First-principles data

gas-phase reaction Al(EtCp)I2 → AlI2 + EtCp; a collision-limit estimate on CCSD(T)//PBE0-D3(BJ) with Lindemann falloff (remark: not checked against measurements); log k upper limit (base 10, k in s⁻¹) at 300 °C and 100 Pa N$_2$: -9.3
hexagonal niobium disilicide (NbSi$_2$) (P6$_2$22, No. 180), off-center Si_Nb; PBEsol + dilute-defect thermodynamics (remark: not checked against measurements); low-temperature effective formation energy at exact stoichiometry: 3.22 eV